We ran ωB97X-D3(BJ) on gaseous MnH(CO)⁻ (quartet, anion of: carbonylhydridomanganese) and found that its distance between Mn and H is 1.688 Å, its distance between Mn and C is 1.938 Å and its carbon–manganese–hydrogen angle is 180 °. We ran ωB97X-D3(BJ) on gaseous MnH(CO)⁺ (sextet, cation of: carbonylhydridomanganese) and found that its distance between Mn and H is 1.614 Å, its distance between Mn and C is 2.338 Å and its carbon–manganese–hydrogen angle is 179 °. We ran ωB97X-D3(BJ) on gaseous MnH2⁻ (quintet, anion of: manganese dihydride) and found that its manganese–hydrogen distance (centre to ligand) is 1.701 Å and its angle H-Mn-H is 180 °. When gaseous MnH(CO)5⁺ (doublet, cation of: pentacarbonylhydridomanganese) is calculated with ωB97X-D3(BJ), the distance between Mn and H is 1.546 Å, the center-to-ligand d_min(Mn–C) is 1.910 Å, the center-to-ligand d_max(Mn–C) is 2.012 Å, the smallest C–Mn–C bond angle is 89 °, the largest C–Mn–C bond angle is 172 ° and the smallest carbon–manganese–hydrogen angle is 75 °.